Q: What does RPBE give for Ru replacing Al at the coincidence heterointerface of Al₃Sc(111) and the N-terminated (0001) face of WC-prototype TaN (one solute atom per 0.87 nm², matched at 1:4 surface cells, rotated by 0°, TaN strained by -1.6% and -1.6%) (remark: not checked against measurements; an idealized interface, with no sites tried inside the TaN)?
A: The E_seg at the most stable segregation site, relative to a substitutional site in bulk Al₃Sc (negative if bound) is -0.18 eV.